| Compound | Symmetry | System | Method | Remark | Result |
|---|---|---|---|---|---|
| vapor-phase ligand metathesis of PtF6 with Ga(CH3)3 giving Pt(CH3)F5 and Ga(CH3)2F | - | - | transition-state theory with Eckart tunneling on PW6B95-D3(BJ)//ωB97X-D3(BJ) | not checked against measurements; in ωB97M-V at 300 °C it's limited by collisions, so only an upper bound; a far lower saddle may exist; overstated, as the saddle lies below the reactants; strong spin-orbit coupling is left out | decadic logarithm of the reaction rate constant in cm³ per molecule per second at 100 °C in the high-pressure limit -9.6; decadic logarithm of the reaction rate constant in cm³ per molecule per second at 200 °C in the high-pressure limit -9.6; decadic logarithm of the reaction rate constant in cm³ per molecule per second at 300 °C in the high-pressure limit -9.5; decadic logarithm of the reaction rate constant in cm³ per molecule per second at 400 °C in the high-pressure limit -9.5 |
| monoclinic Ga2O3 | - | Ca_Ga-Li_i associate, charge +1, spin 1/2, on the Ga site with 6 O at a mean 2.00 Å, about C1 symmetry, nucleus: O with 3 Ga at 1.84 to 1.97 Å, 2.78 Å from the atom with the most spin | DD-PBE0 on HSE06 geometries | - | ¹⁷O Fermi contact term -14.3 MHz; ¹⁷O dipolar hyperfine coupling T (A∥ = a_iso + 2T) -10.8 MHz; e²qQ/h for ¹⁷O 4.28 MHz; ∫(ρ↑ − ρ↓) dV over the atom's Voronoi cell 0.059 electrons |
| diamond cubic Si | Fd-3m | Pt on Si's site next to S on Si's site, charge 0, spin 1, about C3v symmetry, nucleus: Si with 4 Si at 2.35 to 2.36 Å, 6.05 Å from the atom with the most spin, mean of 3 alike | DD-PBE0 on HSE06 geometries | the ground state is unsure; sensitive to the k-mesh | ∫(ρ↑ − ρ↓) dV over the atom's Voronoi cell 0.013 electrons |
| amorphous Ga-Zn mixed oxide with a molar Ga-to-Zn ratio of 5:1 | - | Zn atom (neighbours O at 1.98, 2.02, 2.16 and 2.18 Å; H at 1.68 Å; nearest metal Ga at 2.75 Å; 1.68 Å from the defect) at interstitial H (charge -1; as H on metal; nearest metals Zn at 1.7 Å, Ga at 1.7 Å, Zn at 2.8 Å, Ga at 3.1 Å and Ga at 3.1 Å) | r2SCAN | not checked against measurements; a learned potential made the glass; usually not the lowest form at this charge; without the cell's charged background, about 0.2 eV higher per unit of positive charge; with the core hole its sign may differ | initial-state zinc 1s core-electron binding energy minus its mean value in the film without defects 0.08 eV; Zn 1s binding energy shift in the initial-state approximation, relative to the same atom without the defect -0.33 eV |